Calculated properties

| Crystal | System | Method | Remark | Fraction of sites with stable charge state +2 [%] | Fraction of sites with stable charge state 0 [%] |
|---|---|---|---|---|---|
| V_O in amorphous In-Sc-O (In:Sc = 5:1 at. ratio) | n = 10 electron-trap sites, EF = E_CBM | HSE06 hybrid DFT | a learned potential made the glass; not checked against measurements | 80 | 20 |